First-principles data

We ran PET-OMAD-S (machine-learned potential) on Ca2GeSe3 [P-3m1] and found that its shear modulus (Hill average) is 33.42 GPa, its Young's modulus (Hill average) is 82.59 GPa, its elastic constant C11 is 92.11 GPa, its elastic constant C12 is 24.88 GPa, its elastic constant C13 is 37.00 GPa and its elastic constant C33 is 87.07 GPa.
We ran PET-OMat-S (machine-learned potential) on Co3NiGa4Ge4 [I-42m] (remark: not the ground state) and found that its shear modulus (Hill average) is 55.70 GPa, its Young's modulus (Hill average) is 143.1 GPa, its highest zone-centre vibration of the computed cell is 267.1 cm⁻¹, its energy of mixing from CoGaGe and NiGaGe in the P4/nmm structure is 4.868 meV/atom, its Poisson's ratio (Hill average) is 0.285 and its longitudinal speed of sound in a polycrystal is 4.934 km/s.
We ran PET-OMat-S (machine-learned potential) on RuW5 [Cmmm] and found that its shear modulus (Hill average) is 120.5 GPa, its Young's modulus (Hill average) is 316.4 GPa, its Poisson's ratio (Hill average) is 0.312, its longitudinal speed of sound in a polycrystal is 4.984 km/s, its transverse speed of sound in a polycrystal is 2.604 km/s and its elastic Debye temperature is 345.0 K.
We ran PET-OMat-S (machine-learned potential) on ScY3C2Se2 [P3m1] and found that its shear modulus (Hill average) is 68.78 GPa, its Young's modulus (Hill average) is 167.8 GPa, its elastic constant C11 is 187.3 GPa, its elastic constant C12 is 56.19 GPa, its elastic constant C13 is 51.26 GPa and its elastic constant C33 is 208.0 GPa.